DFT results

orthorhombic BiLi9Sb2 in Immm, (001) surface plane, film 6.9 angstroms in thickness by HISS+SOC => ionisation energy 4.14 eV
cubic SnPdS in P213, (001) surface plane, film 6.1 angstroms in thickness by r2SCAN => ionisation energy 4.72 eV
trigonal SnCdPbS3 in P3m1, (11-20) surface plane, film 4.0 angstroms in thickness by HSE06 => ionisation energy 5.49 eV
Cd3O2Cl2 in P21/c, (001) surface, 14.9 Å film by r2SCAN => ionisation energy 6.33 eV
Ga6In2Se7S, Te_{Se} (site 1 of 7) in a sheet, 1 out of 14 by HSE06 => ionisation energy 6.24 eV
trigonal Al3InP2Sb2 in P3m1, (11-20) surface plane, film 6.3 angstroms in thickness by LDA => ionisation energy 5.32 eV
tetragonal ZnGeN2 in I-42d, (110) surface plane, film 8.0 angstroms in thickness by HSEsol => ionisation energy 6.57 eV
tetragonal Be2SeTe in I-42d, (110) surface plane, film 9.5 angstroms in thickness by r2SCAN => ionisation energy 5.88 eV
trigonal InAg2ScO4 in P-3m1, (10-10) surface plane, film 11.2 angstroms in thickness by PBEsol => ionisation energy 5.47 eV
anti-CdCl2-type Cs2O in R-3m, (11-20) surface, 12.4 Å film by LDA => ionisation energy 2.48 eV
BaVSn2F8 in P-1, (010) surface, 5.5 Å film by r2SCAN => ionisation energy 3.27 eV
Cs2HfCl4Br2 in C2/m, (100) surface, 19.1 Å film by TM => ionisation energy 6.15 eV